Crystal & Space group & System & Method & Remark & Result \\
\hline
elementary step CNH2* + * → CNH* + H* on Ir(111) & - & - & harmonic transition-state theory on RPBE//rev-vdW-DF2 & - & log10 of the forward rate constant in s⁻¹ (200 °C) -2.4; log10 of the forward rate constant in s⁻¹ (300 °C) 0.1; log10 of the forward rate constant in s⁻¹ (400 °C) 1.9; log10 of the backward rate constant in s⁻¹ (300 °C, per site at unit coverages) 0.8 \\
dissociation of adsorbed Al(CH3CH(CH3)O)I into adsorbed AlI and CH3CH(CH3)O on Al-terminated Al3Ti(110) & - & - & rev-vdW-DF2 & this method missed its lab check; the saddle has no imaginary mode on a rigid slab & activation barrier from the adsorbed reactant 0.79 eV \\
amorphous Si3N4 surface with 4.3 NH2 nm⁻² and 4.3 NH nm⁻² & - & reaction N-H* + Ti(NMe2)4 → N-Ti(NMe2)3* + HNMe2 (Ti(NMe2)4 = tetrakis(dimethylamido)titanium), cell footprint 1.16 nm², gas pressure set to 10 Pa & transition-state theory on rev-vdW-DF2//r2SCAN+rVV10 & this method missed its lab check on sticking probabilities; its edge-sharing tetrahedra may be unusually reactive; one patch of a glass that a learned potential made; the slab has a lower form & log10 of the net rate per site in s⁻¹, ignoring competing reactions (150 °C) -0.7; log10 of the net rate per site in s⁻¹, ignoring competing reactions (250 °C) -1.3; log10 of the net rate per site in s⁻¹, ignoring competing reactions (350 °C) -1.7; log10 of the net rate per site in s⁻¹, ignoring competing reactions (450 °C) -2.0 \\
wurtzite AlN & P63mc & As migration by the vacancy mechanism, path: the lowest for long-range travel within one plane, on N's site, paired with a vacancy of N, charge +1 & hybrid DFT (HSE06) & a rival form or path lies close; not checked against measurements & lowest principal value of the saddle's elastic dipole less the ground state's orientation average (positive if it expands the crystal) -2.1 eV; middle principal value of the saddle's elastic dipole less the ground state's orientation average (positive if it expands the crystal) 1.7 eV; highest principal value of the saddle's elastic dipole less the ground state's orientation average (positive if it expands the crystal) 18.8 eV \\
reaction TiI4(g) + 4 SiHCl3(g) + 2 H2(g) → TiSi2(s) + 2 SiCl4(g) + 4 HCl(g) + 4 HI(g) & - & - & CCSD(T) with measured sublimation enthalpies and rev-vdW-DF2's formation energy of the solid & - & reaction enthalpy at 298 K 5.06 eV \\
β-gallium oxide & C2/m, No. 12 & C_O, 4i Wyckoff site, 3 Ga neighbours, mean distance 1.87 Å, most favourable growth conditions, Δμ_C = 0 eV and Δμ_O = -3.37 eV relative to the elemental phases & r2SCAN with HSE06 band edges & not checked against measurements & formation energy with Fermi level in mid gap 3.50 eV \\
gas-phase dissociative ionization e⁻ + BMe2(SMe) → BMe2⁺ + SMe + 2 e⁻ & - & - & r2SCAN-D4//ωB97X-D3(BJ) & not checked against measurements & thermochemical threshold energy at 0 K 10.46 eV \\
clean W(100) & - & one impact of a neutral 15 eV He atom, incident along the normal, on a line that passes 1.86 Å from W at the top and 1.99 Å from W at the top, slab at 0 K, at the moment of the greatest force on the projectile & PBEsol on r2SCAN geometries & not checked against measurements; one trajectory, not a mean & potential energy (relative to the slab at rest and the projectile far away) 13.54 eV \\
(111)-cut slab of cubic HfO2 (P-43m) with 5 cationic layers and vacuum on both sides & - & no adsorbates, symmetry imposed & one-shot HSE06 on r2SCAN+rVV10 orbitals and geometries & this method missed its lab check; keeps its phase only while its symmetry is held; the k-mesh can miss a band edge & ionisation energy (from the bulk band edge, face with the higher vacuum level) 8.43 eV; ionisation energy (from the bulk band edge, face with the lower vacuum level) 8.38 eV \\
alpha-quartz silica & P3_221, No. 154 & F_O, total spin moment of 0 μB in the +1 charge state and 1 μB in the 0 charge state & DFT (r2SCAN) & one charge is never the lowest (negative U); from an extrapolated curve; such values missed their lab check & relaxation energy (charge 0, from the geometry of charge +1) 3.90 eV \\
gas-phase dissociative ionization e⁻ + AcOEt → OAc⁺ (rearranged) + C2H5 + 2 e⁻ & - & parent molecule: ethyl acetate & r2SCAN-D4//ωB97X-D3(BJ) & - & thermochemical threshold energy at 0 K 11.26 eV \\
aqueous Si(NH2)3-NHCH3 & - & before any attack on the bond shown by the dash & ωB97M-V/SMD//B3LYP-D4 & - & Si-N Wiberg bond order (bond to the leaving group) 0.78; intrinsic atomic orbital charge on the central Si 1.72 e; intrinsic atomic orbital charge on the leaving N -0.88 e; HOMO energy -8.701 eV; LUMO energy (may be a diffuse state) 0.886 eV \\
grain-boundary Al in fcc Cu (Σ13 symmetric tilt, plane (510), axis [001]) & - & replacing Cu, 1.02 solute atoms per nm² & r2SCAN + Landauer transport & this method missed its lab check on pure metals' clean boundaries; may not be converged & specific resistance added to the clean boundary's 0.002 fΩ m²; specific resistance 0.114 fΩ m²; mean electron reflection probability 11.4 %; Landauer conductance per area 1.001 ×10¹⁵ S/m² \\
InGaZnO4 in a low-density amorphous state at 5.24 g/cm³ & - & In atom (bonded to 5 O at 2.01 to 2.48 Å), defect-free, melt-quenched sample 6 & HSE06 on r2SCAN geometries & such values missed their lab check, which had only other elements; a learned potential made the glass & quadrupole coupling C_Q of ¹¹⁵In 404 MHz \\
substitutional C on one Si site 5.1 Å below the Si-terminated PtSi(011) surface & - & axis convention b < a < c, C relaxes away from the substitutional site & RPBE on rescaled rev-vdW-DF2 geometries & the same calculation in rev-vdW-DF2 missed its lab check on pure metals & substitution energy (C taken from gaseous CH4 minus 2 H2, Si returned to solid Si) 5.02 eV \\
substitutional La_Hf defect at the (010) 180° domain wall of Pca2_1 HfO2 & - & tetragonal motif maintained across the boundary, polar layers not offset, defect with charge -1 at (0, 0, 0) in the paraelectric parent cell, 106 Å² of boundary per defect, boundary motion via O ions shifting inside their own cation tetrahedra & HSE06 on r2SCAN+rVV10 geometries & not checked against measurements & barrier for the same area of wall without the defect 0.504 eV \\
the reaction Ru(tmm)(CO)2* → Ru(tmm)(CO)* + CO* on Ru/Si-terminated CsCl-type RuSi(110) & - & tmm: trimethylenemethane & rev-vdW-DF2 & this method puts whole depositions too far uphill & reaction energy (each species adsorbed separately) -0.31 eV \\
Ge (Fd-3m) doped with 1.56 at.% substitutional Te (6.8×10²⁰ cm⁻³) & - & periodic dopants in charge state q = 0, undoped lattice parameters from r2SCAN, w/o SOC, CB edge taken as Ec(L) & HSE06 on r2SCAN geometries & not checked against measurements & Fermi level above the conduction band edge (undoped host with as many electrons in rigid bands) 0.520 eV; density of states at the Fermi level (undoped host with as many electrons in rigid bands) 7.2e+21 per eV per cm³ \\
reaction MoO2(acac)2(g) + Zn(C2H5)2(g) → Mo(s) + Zn(g) + CHCCCH(g) + 2 C2H4(g) + 6 CO(g) + 7 H2(g) & - & acac: acetylacetonate & CCSD(T) with measured sublimation enthalpies & - & reaction enthalpy at 298 K 12.52 eV \\
CHC on CoAl(110) with mixed Al/Co termination & - & cell cross-section 0.91 nm^2 & rev-vdW-DF2 & - & work function (6.6 per nm²) 3.97 eV; mean Bader charge per adsorbate (6.6 per nm²) -1.26 e; work function (7.7 per nm²) 3.97 eV; mean Bader charge per adsorbate (7.7 per nm²) -1.18 e; work function (8.8 per nm²) 3.77 eV; mean Bader charge per adsorbate (8.8 per nm²) -1.12 e \\
gaseous NiH(dmap) & - & name: (1-dimethylamino-2-propoxo)hydridonickel & ωB97X-D3(BJ) & - & Hirshfeld charge on the Ni atom 0.26 e; Hirshfeld charge on the lone H on the central Ni -0.19 e; Hirshfeld charge on the 1-dimethylamino-2-propoxo ligand -0.07 e; Hirshfeld spin population on the Ni atom 1.71; Hirshfeld spin population on the lone H on the central Ni 0.04; Hirshfeld spin population on the 1-dimethylamino-2-propoxo ligand 0.25 \\
CO* → C* + O* on CO-precovered Ru(0001) (9.8 CO/nm²) & - & cell cross-section 1.02 nm^2 & rev-vdW-DF2 & this method missed its lab check on clean surfaces' barriers & activation barrier from the adsorbed reactant 2.47 eV; reverse activation barrier from the separately adsorbed products 1.95 eV; energy of the transition state relative to the gas-phase reactant 0.73 eV; energy of the transition state less that on the clean surface, both relative to the gas 0.73 eV \\
SiH2Cl2 adsorbed on Ni/Si-terminated NiSi(010) (axes b < a < c) & - & - & detailed balance with unit sticking on r2SCAN+rVV10//rev-vdW-DF2 & the same calculation in rev-vdW-DF2 missed its lab check on binding energies & log10 of the desorption rate constant in s⁻¹ (200 °C) 5.1; log10 of the desorption rate constant in s⁻¹ (300 °C) 7.1; log10 of the desorption rate constant in s⁻¹ (400 °C) 8.5 \\
gaseous Ru(tBu-dad) & - & name: (1,4-di-tert-butyl-1,4-diazabutadiene)ruthenium & PBE0-D3(BJ)//ωB97X-D3(BJ) & the singlet is spin-contaminated, so the true gap may differ much; a ground state's spin is unsure & electronic energy of the singlet relative to the triplet 0.00 eV \\
reaction NiCl* → Ni* + Cl* on Al/Ni-terminated NiAl(110) precovered with 6.4 CH per nm² & - & cell cross-section 0.94 nm^2 & harmonic transition-state theory on rev-vdW-DF2 & this method missed its lab check on clean surfaces' barriers; the layer rearranges into a lower form than its reference; the surface itself rearranges; the layer has a lower arrangement that the search missed; counts from the reactant's rearranged layer & log10 of the backward rate constant in s⁻¹ (300 °C, per site at unit coverages) 8.3 \\
single-layer SnS2 stacked on single-layer GaS in the parallel AbbA BcA arrangement & - & stacking listed bottom to top, anions in uppercase, layers strained to a common in-plane lattice constant & rev-vdW-DF2 & not checked against measurements; sensitive to the choice of valence shells & interlayer spacing between the facing atomic planes 3.060 Å \\
bare Si(100), with buckled dimers (p(2×2)) & - & etch step (*Si)2(*SiI)SiI → the surface without it + SiI2(g) (SiI2 leaving, with its neighbour's I; once the site has reacted with 1 I2), 1.18 nm² cell & r2SCAN+rVV10 & for the first to leave a perfect terrace & zero-point correction to the reaction energy (to the separated products) -0.12 eV \\
GaN (wurtzite), Sc content 50% of all cation sites, adjacent basal planes filled in turn by Sc & - & Ga24Sc24N48 cell at zero stress, uniform ferroelectric switching through the h-BN-like structure & DFT (PBEsol) & not checked against measurements & switching barrier 87.9 meV per formula unit; energy of the reversed state relative to the start, with the dopants left in place 0.0 meV per formula unit \\
bond scission in CH3CH2CH2CH3* yielding CH3CH2CH2CH2* + H* on hexagonal MoSi2(10-11) terminated by Si atoms & - & - & rev-vdW-DF2 & this method missed its lab check & activation barrier from the adsorbed reactant 1.50 eV; energy of the transition state relative to the gas-phase reactant 1.09 eV \\
atomic Cl adsorbed on Ge(100)-(2×1), with one Cl on each dimer atom & - & surface concentration 0.78E14 cm-2 & HSE06-D3//r2SCAN+rVV10 & not checked against measurements; a self-trapped state could be lower; the gap nearly closes, so it's sensitive to the cell and method; a bond of the surface opens & adsorption energy (negative if bound) -1.35 eV; adsorption energy (against half a free Cl2 molecule) -0.04 eV \\
an adlayer of atomic F on Al-terminated RuAl(100) & - & 1.07 nm² cell & RPBE//rev-vdW-DF2 & not checked against measurements; the surface itself rearranges; may be far too high, as forms that rebuild the surface were set aside & mean formation energy per adsorbate (20.5 per nm², against F2(g)) -3.47 eV; mean formation energy per adsorbate (21.4 per nm², against F2(g)) -3.38 eV; mean formation energy per adsorbate (22.3 per nm², against F2(g)) -3.28 eV \\
rhodium aluminide (RhAl) & Pm-3m, No. 221 & Ta substituting for Rh at the (110) antiphase boundary, displacement vector 1/2[1-11], after lateral displacement from the ideal structure & PBEsol on r2SCAN geometries & not checked against measurements; the guest's magnetic state differs between sites; this method finds another magnetic state & segregation energy (on the site nearest the fault plane, negative if bound) -1.040 eV \\